the fourth intermediate in the aqueous cleavage of the Si-N bond of Si(NH2)2(OH)-NHSiH3 (a cluster model of silicon nitride) by H3PO4 (6 further explicit waters, etchant at 1 mol/L, associative path; at this point: adduct) was studied in B3LYP-D4/C-PCM, where its interatomic distance r(Si-N) for the bond to the departing group equals 1.822 Å.

Within B3LYP-D4/C-PCM, the third transition state in the aqueous cleavage of the Si-N bond of Si(NH2)2F-NHSiH3 (a cluster model of silicon nitride) by HF2⁻ (6 further explicit waters, etchant at 1 mol/L, associative path; at this point: 2 H transfers) is found to have an interatomic distance r(Si-N) for the bond to the departing group of 1.815 Å and a magnitude of the imaginary vibrational frequency of 1037 1/cm.

the INT3 species formed when aqueous OH⁻ cleaves the Si-N bond of the SiCN cluster model SiF₃-NHSi(CH₃)₃ (3 further explicit waters, etchant at 1 mol/L, associative path; at this point: adduct) was studied in B3LYP-D4/C-PCM, where its interatomic distance r(Si-N) for the bond to the departing group equals 2.020 Å, its new Si–O bond length equals 1.594 Å and its angle between the newly bound group and the leaving group at the reaction center equals 92 deg.

Within B3LYP-D4/C-PCM, the first transition state in the aqueous cleavage of the Si-N bond of SiF3-NHSiH3 (a cluster model of silicon nitride) by water (1 further explicit water, in pure water, associative path; at this point: Si-O forms) is found to have an interatomic distance r(Si-N) for the bond to the departing group of 1.665 Å, a magnitude of the imaginary vibrational frequency of 36 1/cm, a Si-O distance (forming bond) of 3.067 Å and a bond angle between the attacking and departing groups of 79 deg.

the intermediate in the aqueous cleavage of the Si-N bond of Si(OPO(OH)2)(OH)2-NHSiH3 (a cluster model of nitride in phosphoric acid) by H2F3⁻ (3 further explicit waters, etchant at 1 mol/L, associative path; at this point: adduct) was studied in B3LYP-D4/C-PCM, where its interatomic distance r(Si-N) for the bond to the departing group equals 1.979 Å, its new Si–F bond length equals 1.689 Å and its angle between the newly bound group and the leaving group at the reaction center equals 175 deg.

Within B3LYP-D4/C-PCM, the third transition structure of aqueous F⁻ cleaving the Si-N bond of SiF₃-NHSi(NH₂)₃ (silicon nitride cluster model) (3 further explicit waters, etchant at 1 mol/L, associative path; at this point: H transfer) is found to have an interatomic distance r(Si-N) for the bond to the departing group of 1.807 Å and a magnitude of the imaginary vibrational frequency of 678 1/cm.

Within B3LYP-D4/C-PCM, the fourth intermediate in the aqueous cleavage of the Si-N bond of SiF3-NHCH3 (a cluster model of SiCN) by water (helped by H3PO4) (3 further explicit waters, etchant at 1 mol/L, associative path; at this point: adduct) is found to have an interatomic distance r(Si-N) for the bond to the departing group of 1.920 Å, a new Si–O bond length of 1.661 Å and an angle between the newly bound group and the leaving group at the reaction center of 89 deg.

Within B3LYP-D4/C-PCM, the third transition state for Si–N bond cleavage in SiF₃-N(CH₃)SiH₃ (SiCN cluster model) by HF in water (3 further explicit waters, etchant at 1 mol/L, associative path; at this point: Si-O forms) is found to have an interatomic distance r(Si-N) for the bond to the departing group of 1.933 Å, a magnitude of the imaginary vibrational frequency of 80 1/cm, a Si-O distance (forming bond) of 3.012 Å and a bond angle between the attacking and departing groups of 87 deg.

Within B3LYP-D4/C-PCM, the first transition state in the aqueous cleavage of the Si-N bond of Si(OH)3-NHSiH3 (a cluster model of silicon nitride) by OH⁻ (no further explicit waters, etchant at 1 mol/L, associative path; at this point: Si-O forms) is found to have an interatomic distance r(Si-N) for the bond to the departing group of 1.718 Å, a magnitude of the imaginary vibrational frequency of 188 1/cm, a Si-O distance (forming bond) of 2.445 Å and a bond angle between the attacking and departing groups of 87 deg.

the fourth intermediate in the aqueous cleavage of the Si-N bond of Si(NH2)2(OH)-NHSiH3 (a cluster model of silicon nitride) by water (4 further explicit waters, in pure water, associative path; at this point: adduct) was studied in B3LYP-D4/C-PCM, where its interatomic distance r(Si-N) for the bond to the departing group equals 2.044 Å.

Within B3LYP-D4/C-PCM, the first intermediate in the aqueous cleavage of the Si-N bond of SiF2-NH in the ring SiF2NH(SiH2NH) (a cluster model of silicon nitride) by water (3 further explicit waters, in pure water, associative path; at this point: adduct) is found to have an interatomic distance r(Si-N) for the bond to the departing group of 1.846 Å, a new Si–O bond length of 1.751 Å and an angle between the newly bound group and the leaving group at the reaction center of 94 deg.